Calculated properties

amorphous Al2O3, interstitial Zn, mean over sites by HSE06 (remark: this method failed its lab check; a learned potential made the glass) -> U_eff = E(q+1) + E(q−1) − 2E(q) at q = +1 -0.45 eV
a-O66.67Zr33.33, interstitial Zn atom (Zn(i)), averaged over sites by HSE06 (remark: this method failed its lab check; a learned potential made the glass) -> U_eff = E(q+1) + E(q−1) − 2E(q) at q = +1 -0.65 eV
a-La18.18O63.64Si18.18, Nb substituting for La (Nb(La)), averaged over sites by HSE06 (remark: this method failed its lab check; a learned potential made the glass) -> U_eff = E(q+1) + E(q−1) − 2E(q) at q = +1 0.86 eV, U_eff = E(q+1) + E(q−1) − 2E(q) at q = 0 0.77 eV
amorphous InGaZnO$_{4}$, holes trapped by the film itself, mean across sites by HSE06 (remark: this method failed its lab check; a learned potential made the glass) -> U_eff = E(q+1) + E(q−1) − 2E(q) at q = +1 -0.65 eV
amorphous Si3N4, interstitial Br, mean over sites by HSE06 (remark: this method failed its lab check in oxides; a learned potential made the glass) -> U_eff = E(q+1) + E(q−1) − 2E(q) at q = 0 -0.11 eV
a-Al50N50, interstitial H atom (H(i)), averaged over sites by HSE06 (remark: this method failed its lab check in oxides; a learned potential made the glass; only 1 of 6 sites gave a value) -> U_eff = E(q+1) + E(q−1) − 2E(q) at q = 0 -0.78 eV
amorphous SiO2, interstitial Mg, mean over sites by HSE06 (remark: this method failed its lab check; a learned potential made the glass; HSE06 spreads holes too much in silica) -> U_eff = E(q+1) + E(q−1) − 2E(q) at q = +1 0.49 eV
a-N18.18O45.45Si36.36, Cu substituting for Si (Cu(Si)), averaged over sites by HSE06 (remark: this method failed its lab check in oxides; a learned potential made the glass; HSE06 spreads holes too much in silica; only 1 of 6 sites gave a value) -> U_eff = E(q+1) + E(q−1) − 2E(q) at q = -1 1.19 eV